Simulation summary

compound & symmetry & system & method & r2SCAN+U mean phonon thermal conductivity κph from the Boltzmann transport equation for 20 nm grains at room temperature with the mass of one atomic species altered [W m⁻¹ K⁻¹] \\
\hline
delafossite CuGaO2 & R-3m & temperature: 300, grain: 20, mass of: Ga, mass: 52.0 & Boltzmann equation in r²SCAN+U, with Ga's mass set to 52 & 9.35 \\